DFT results

ordered Hg0.25Cd0.75Se0.5Te0.5 [#160], (10-10) in-plane biaxial strain of -2%
functional: r2SCAN meta-GGA
energy difference ΔE with respect to the unstrained lattice: 5.546 meV per atom
average of the two in-plane principal stresses (tension taken as positive): -1.296 GPa

SiO2 [P6222], +0.8% uniaxial strain along [0001]
functional: GGA-PBEsol
energy difference ΔE with respect to the unstrained lattice: 0.275 meV per atom
uniaxial stress (tension positive): 0.808 GPa

KNaBeGeCl6 [#146], (0001) in-plane biaxial strain of -2%
functional: GGA-PBEsol
energy difference ΔE with respect to the unstrained lattice: 1.788 meV per atom
average of the two in-plane principal stresses (tension taken as positive): -0.439 GPa
hole effective mass (harmonic mean over directions): 3.515 m_e

V3Co7 [#12], (100) in-plane biaxial strain of -1%
functional: PET-OMAD-S (machine-learned potential)
energy difference ΔE with respect to the unstrained lattice: 3.197 meV per atom
average of the two in-plane principal stresses (tension taken as positive): -4.878 GPa

ordered Ge0.5Sn0.5S0.25Te0.625Se0.125 [#10], (001) in-plane biaxial strain of -1.5%
functional: GGA-PBEsol
energy difference ΔE with respect to the unstrained lattice: 3.149 meV per atom
average of the two in-plane principal stresses (tension taken as positive): -1.275 GPa

Fe3Ir [P63/mmc], +3% biaxial strain in the (0001) plane
functional: r2SCAN meta-GGA
remark: doubtful
energy difference ΔE with respect to the unstrained lattice: 38.74 meV per atom

Co2Ag3Al2 [#12], (001) in-plane biaxial strain of -1.6%
functional: EAM (force field)
energy difference ΔE with respect to the unstrained lattice: 3.918 meV per atom
average of the two in-plane principal stresses (tension taken as positive): -2.635 GPa

ScAg2O4 [#88], (001) in-plane biaxial strain of +2%
functional: r2SCAN meta-GGA
energy difference ΔE with respect to the unstrained lattice: 7.207 meV per atom
average of the two in-plane principal stresses (tension taken as positive): 5.146 GPa